DFT (LDA) gives HfZrMoRh in F-43m a computed E_g of 0.0 eV. HSE12s+SOC gives Cd2Sn2SeTe3 in R3m a computed E_g of 0.0 eV. LC-ωPBE+SOC predicts that MgPb4Te2S2Se in C2/m has a computed E_g of 3.7 eV. TASK predicts that MgHgZn2S4 in P-4m2 has a computed E_g of 2.6 eV.